Simulation summary

(0 0 1) pseudobrookite MgTi$_2$O$_5$ surface, slab thickness = 5.1 Å | MACE-MPA-0 (machine-learned potential) | γ$_{surf}$ 1.2 J m-2
YScGa4N6 in Cm | DFT-PBEsol | bulk elastic modulus 165 GPa
(0 0 1) B1 PbS surface, slab thickness = 18.0 Å | hybrid DFT (HSE06) | EA 3.2 eV; vs expt.: PbS (Fm-3m): electron affinity 4.6 eV (300 K)
black As, freestanding sheet, 3 layers thick | PBEsol+D3(BJ) | workfunction 4.4 eV; vs expt.: As (R-3m): work function 3.75 eV (flagged relatively uncertain, photoemission)
triclinic Mo$_3$Se$_2$S$_4$ in No. 1 | PBE+D2 (remark: doubtful: it includes the strain energy of another functional's geometry) | formation energy from the elements -0.8 eV atom⁻¹
(0001) ilmenite MgTiO$_3$ surface, slab thickness = 18.5 Å | DFT (r2SCAN) | mean nearest-neighbor separation 1.894 Å | vertical distance between the film's topmost and bottommost nuclei 16.67 Å | minimum interatomic distance 1.839 Å
(1 0 0) monoclinic Ta$_2$Nb$_3$WC$_6$ surface in No. 12, slab thickness = 14.1 Å | DFT-PBEsol | mean nearest-neighbor separation 2.161 Å | vertical distance between the film's topmost and bottommost nuclei 12.63 Å | minimum interatomic distance 2.075 Å
(11-20) rhombohedral Ca$_2$NCl surface in No. 166, slab thickness = 10.9 Å | HSE06@PBE | VBM depth below vacuum 3.6 eV